Compound, Space group, Case, Functional, Remark, Result
Cr₂NiSe₄, C2/m, "(401̄) facet, Se termination above Cr, Se and Ni, from the bulk band edges", DFT-r2SCAN, -, ionization energy 5.68 eV
ordered Hf₀.₇₅Ti₀.₂₅N, R3̄m, -, DFT-r2SCAN, -, nearest neighbours (Ti–N) 2.19 Å; nearest neighbours (Hf–N) 2.22 Å
anatase O₂Ti, I4₁/amd, N-N pair (N_O–N_O), DFT-HSE06, a level of N_O–N_O may be missing, metastable transition level above valence band (+2/+1) 3.44 eV; metastable transition level below conduction band (+2/+1) 0.21 eV; metastable transition level above valence band (+1/0) 3.32 eV; metastable transition level below conduction band (+1/0) 0.33 eV; metastable transition level above valence band (0/-1) 3.30 eV; metastable transition level below conduction band (0/-1) 0.34 eV
Se₅Te, C2, "(201̄) facet, a half layer of Se termination above Se and Se, from the bulk band edges", r2SCAN+rVV10, -, ionization energy 5.18 eV
In₂P₄Sr₃, Pnnm, "interstitial P, in the growth regime where the defect forms most readily", r2SCAN+rVV10 with HSE06 band edges, -, formation energy with Fermi level at valence band top (charge +1) 1.04 eV; formation energy with Fermi level at valence band top (charge 0) 1.55 eV; formation energy with Fermi level at valence band top (charge -1) 2.52 eV
NaPr2OsO6, P21/c, "(001) surface, ending in half a plane of Pr over O, from the bulk band edges", DFT-HSE06, 4f levels left out, electron affinity 0.82 eV
rutile O₂Sn, -, Nb-vacancy pair (Nb_Sn–v_Sn), PBE0, Nb_Sn–v_Sn(+1) can rearrange into a lower defect; the host may rearrange around Nb_Sn–v_Sn(+1); the host may rearrange around Nb_Sn–v_Sn(0); Nb_Sn–v_Sn can rearrange into a lower defect, transition level above valence band (+1/0) 1.71 eV
Tm(OH)2Cl, P21/m, -, DFT-HSE06, 4f levels left out, calculated layer band gap 5.78 eV
Al₂Ba₃Si₂, Immm, "(011) facet, a half layer of Ba termination above Ba and Si", DFT-r2SCAN, -, surface energy 0.78 J/m2
ordered BeSn₀.₅Si₀.₅As₂, I4̄, "(110) facet, BeSnAs₂ termination above As, from the bulk band edges", DFT-HSE06, -, electron affinity 3.94 eV
La2MgTiO6, P21/c, Al on Mg's site, r2SCAN with HSE06 band edges, further charges may be stable, transition level above valence band (+1/0) 4.39 eV; transition level below conduction band (+1/0) 0.55 eV
Sr3Cu2O5, Immm, -, DFT-r2SCAN, -, calculated least direct gap 1.22 eV